DFT results

According to scalar-relativistic PBE0, a free pair of neutral sodium and phosphorus atoms (pair energy minus the sum of the isolated-atom energies, lowest state found) (remark: not checked against measurements) has an E_int at R = 2.4 Å of -1.187 eV.